Computed values

According to transition-state theory on rev-vdW-DF2//r2SCAN+rVV10, (cyclopentadienyl)tris(dimethylamido)hafnium adsorbed on a full inhibitor layer of CF3COOH (bound by CF3COOH → C2O2F3* + ½ H2; 6.3 per nm²), less one molecule per cell, on clean Ru(0001) surface (1.57 nm² cell) (remark: not checked against measurements; the adsorbed precursor is ionized, so this holds only at about one per cell; with estimated vibrations) has a Arrhenius activation energy of molecular desorption (250 °C) of 0.67 eV, a log10 of the rate constant of molecular desorption in s⁻¹ (150 °C) of 11.1 and a log10 of the rate constant of molecular desorption in s⁻¹ (250 °C) of 12.7.
At the r2SCAN ΔSCF on r2SCAN+rVV10 geometries level, a Ru atom (bonded to 10 C, and to In of the surface) of intact adsorbed RuCp2 on clean amorphous InGaZnO4 (coverage 0.86 per nm²) (remark: not checked against measurements; one small patch, and a learned potential made the glass; a bond of the surface opens; less sure for a transition metal in a compound) shows a core-level Ru 3d5/2 binding-energy shift (relative to Ru bonded to 10 C in gaseous RuCp2) of 1.65 eV, an initial-state part of the Ru 3d5/2 shift (relative to Ru bonded to 10 C in gaseous RuCp2) of 2.87 eV and a final-state (screening) part of the Ru 3d5/2 shift (relative to Ru bonded to 10 C in gaseous RuCp2) of -1.22 eV.
At the r2SCAN level, In2O3 (Ia-3) with Sb on 3.12% of the In sites (9.5×10²⁰ cm⁻³) (periodic array of neutral dopants, site beside 6 O, at the undoped r2SCAN lattice, site symmetry -3, no spin-orbit coupling) (remark: the same calculation in HSE06 missed its lab check; another form is close in energy, and other methods may prefer it) shows a calculated change in the band gap (undoped host with as many electrons in jellium) of -0.042 eV, a rise of the absorption edge (undoped host with as many electrons in jellium) of 1.684 eV, an optical effective mass (undoped host with as many electrons in jellium) of 0.462 m_e and a unscreened plasma energy (undoped host with as many electrons in jellium) of 2.39 eV.
According to LDA + Kubo-Greenwood on PBEsol geometries, randomly placed Ti vacancies in Al3Ti (space group I4/mmm) (D022 structure, 3.1 per 100 lattice sites, or 12% of the Ti sites, atoms at rest, averaged over directions) (remark: not checked against measurements) has a residual resistivity of 110 μΩ cm and a residual resistivity per defect concentration of 35 μΩ cm per % of sites.
According to r2SCAN+rVV10, the reaction Hf-O + HCl → Hf-Cl + H-O of one molecule with one Hf-O bond in amorphous HfO2 (at one 2.1 Å bond picked as typical, with the attacked Hf bonded to 7 O, and the leaving O to 3 Hf at angles of 110° and 118° to the bond) (remark: this method missed its lab check on reaction energies; a learned potential made the glass; other bonds change too; the search is unsure in glasses with a metal; the molecule falls apart with no barrier; the attacked bond doesn't fully break) has a free energy of reaction (each gas at 1 bar, 25 °C) of 2.11 eV, a free energy of reaction (each gas at 1 bar, 400 °C) of 2.73 eV and a free energy of reaction (each gas at 1 bar, 900 °C) of 3.52 eV.
At the r2SCAN with HSE06 band edges level, Ge_La in cubic lanthana (space group No. 206) (on the 8a site with 6 O neighbours at a mean 2.45 Å) (remark: this method missed its lab check) shows a highest stable charge of 1 e and a lowest stable charge of -1 e.
According to scalar-relativistic Hartree-Fock, a single gas-phase pair of neutral Pd and Cs atoms (lowest electronic state found, relative to the separate atoms) (remark: not checked against measurements) has an interaction energy (2.4 Å apart) of 0.395 eV.
At the r2SCAN level, the Ga_Si–Mn_i pair in silicon (Si) (in its lowest form at each charge) shows a lowest principal value of the elastic dipole (positive if it expands the crystal) (charge +1, Fermi level at the valence band top) of 6.1 eV, a middle principal value of the elastic dipole (positive if it expands the crystal) (charge +1, Fermi level at the valence band top) of 6.1 eV and a highest principal value of the elastic dipole (positive if it expands the crystal) (charge +1, Fermi level at the valence band top) of 7.3 eV.